According to MACE-MPA-0 (machine-learned potential), Ta6PtAl2 (space group P-62m) has a G_Hill of 57.23 GPa, a Hill-averaged Young's modulus of 157.6 GPa, an elastic constant C11 of 291.4 GPa, an elastic constant C12 of 164.5 GPa, an elastic constant C13 of 191.8 GPa and an elastic constant C33 of 241.8 GPa.

According to SevenNet-0 (machine-learned potential), Cs2SbF6 (space group Fm-3m, No. 225) has a G_Hill of 4.60 GPa, a Hill-averaged Young's modulus of 12.23 GPa, an elastic constant C11 of 17.81 GPa, an elastic constant C12 of 8.94 GPa, an elastic constant C44 of 4.72 GPa and a Poisson's ratio ν_H in the Hill approximation of 0.329.

According to EAM (force field), AgW3 (space group Fm-3m, No. 225) (remark: doubtful: the cell is unstable against strain in DFT) has a G_Hill of 109.7 GPa, a Hill-averaged Young's modulus of 291.3 GPa, an elastic constant C11 of 398.1 GPa, an elastic constant C12 of 225.0 GPa, an elastic constant C44 of 128.4 GPa and a Poisson's ratio ν_H in the Hill approximation of 0.328.

According to SevenNet-0 (machine-learned potential), YGaCl6 (space group R-3) (on the lattice of BiGaCl6) has a G_Hill of 12.50 GPa, a Hill-averaged Young's modulus of 24.77 GPa, an elastic constant C11 of 23.44 GPa, an elastic constant C12 of -7.83 GPa, an elastic constant C13 of 3.77 GPa and an elastic constant C33 of 33.76 GPa.

According to MACE-MPA-0 (machine-learned potential), AgSn2Sb (space group P4/mmm, No. 123) has a G_Hill of 11.75 GPa, a Hill-averaged Young's modulus of 32.47 GPa, a Poisson's ratio ν_H in the Hill approximation of 0.382, a longitudinal sound speed in the polycrystalline material of 2.936 km/s, a polycrystalline transverse sound velocity of 1.285 km/s and a θ_D^el of 143.6 K.

According to MACE-MPA-0 (machine-learned potential), Nb3VO6 (space group P6322) has a G_Hill of 89.98 GPa, a Hill-averaged Young's modulus of 224.5 GPa, an elastic constant C11 of 378.6 GPa, an elastic constant C12 of 156.2 GPa, an elastic constant C13 of 36.20 GPa and an elastic constant C33 of 215.6 GPa.

At the DFT-LDA level, InTlF6 (space group R-3) shows a G_Hill of 18.61 GPa, a Hill-averaged Young's modulus of 51.13 GPa, an elastic constant C11 of 88.54 GPa, an elastic constant C12 of 55.14 GPa and an elastic constant C13 of 59.08 GPa.

At the PET-OMAD-S (machine-learned potential) level, KLiTlBi (space group R3m, No. 160) shows a G_Hill of 9.12 GPa, a Hill-averaged Young's modulus of 23.42 GPa, an elastic constant C11 of 36.78 GPa, an elastic constant C12 of 14.72 GPa, an elastic constant C13 of 10.83 GPa and an elastic constant C33 of 22.57 GPa.